compound; symmetry; theory; density [g/cm³]; energy above competing phases [meV/atom]; cohesive energy [eV/atom]; states at Fermi level [per eV per atom]
Cu₁₂ZrV₄Se₁₆; I-43m; DFT (r2SCAN); 5.36; 136; 3.90; 0.21